Crystal & Space group & Case & Theory & Remark & DOS within ~0.4 eV of E$_F$ [states/eV per atom] \\
\hline
Mg$_9$LaY$_2$ & C2/m & neutral missing Mg atom (site 1 of 3), 36-atom supercell & HSE06 & - & 0.727 \\
SrZnBi2 & I4/mmm & - & HSE06 & doubtful & 0.135 \\
Y$_2$Ge$_2$Bi & P4/mbm & Sn incorporated on the Bi sublattice, sublattice concentration 1/6 & HSE12s & - & 0.424 \\
RuPdSi$_4$ & R$\bar{3}$m & Al incorporated on the Si sublattice (4-fold site), 25% Al substitution & rMS-RPBEl & - & 0.475 \\